First-principles data

According to PET-OMAD-S (machine-learned potential), SrPdCuGe2 (I-4m2) (at 8 GPa) (remark: without LO-TO splitting) has a maximum zone-center phonon frequency (no LO-TO splitting) of 246 1/cm.
At the PET-OMAD-S (machine-learned potential) level, BeCd3S2Se2 (R3m) shows a volume per atom of 23.5 Å³/atom.
At the rVV10 level, B20 RuSi (+1.5% uniaxial strain along [001]) shows a wavenumber of the lowest-lying optical phonon at the Brillouin zone centre (negative if imaginary) of 154.5 1/cm.
According to DFT-HSE06, Cs2HgGeSe4 (I-42m) (-1.2% uniaxial strain along [110]) has a calculated VBM–CBM gap of 2.58 eV.
According to PBEsol+D3, In4AsBi3 (P-43m) (on the lattice of Ga4AsBi3) has a density of electronic states g(E) within roughly 0.2 eV on either side of the Fermi level of 0.035 states/eV per atom.
At the DFT-r2SCAN level, PtNi4 (I4/m) (-1.5% uniaxial strain along [110]) shows a volume per atom of 11.6 Å³/atom.
According to DFT-PBEsol, TiNi3Li2 (P4/mmm) (on the lattice of TiNi3Zn2) has a (ρλ)_c of 10.65 10⁻¹⁶ Ω m².
At the DFT-HSE06 level, GaAlIn2NAs3 (Pmm2) shows a wavenumber of the lowest-lying optical phonon at the Brillouin zone centre (negative if imaginary) of -42.48 1/cm.